First-principles data

Ca$_4$AsBiO in #107
functional: PET-OMat-S+D3(BJ) (machine-learned potential)
single-crystal elastic constant C44: 34.12 GPa
VRH Poisson's ratio: 0.198
polycrystalline longitudinal sound velocity: 4.762 km/s
v$_t$ (polycrystal): 2.923 km/s
Θ$_D$ (elastic): 331.9 K